a-SiO$_{2}$ (4.1 F/nm²), Hf atom (bonded to 4 Cl, and to F of the surface) of intact adsorbed HfCl4, adsorbate coverage of 0.69 per nm²
functional: HSE06 ΔSCF on r2SCAN+rVV10 geometries
remark: its lab check passed, but had no case like this; one small patch, and a learned potential made the glass; the surface is metastable, as it has a lower form; its calibration, in a metal, may not carry over; less sure for a transition metal in a compound
BE(Hf 4f7/2) relative to E$_{vac}$ of the surface prior to adsorption (single-line experimental calibration): 23.65 eV

a-HfO$_{2}$ (6.7 OH/nm²), surface Hf atom (bonded to 6 O, and to P of the adsorbate; 3.3 Å below the adsorbate-free surface's top heavy atom) beside intact adsorbed PH3, adsorbate coverage of 0.84 per nm²
functional: PBEsol ΔSCF on r2SCAN+rVV10 geometries
remark: its lab check passed, but had no case like this; one small patch, and a learned potential made the glass; its calibration, in a metal, may not carry over; less sure for a transition metal in a compound
BE(Hf 4f7/2) relative to E$_{vac}$ of the surface prior to adsorption (single-line experimental calibration): 20.40 eV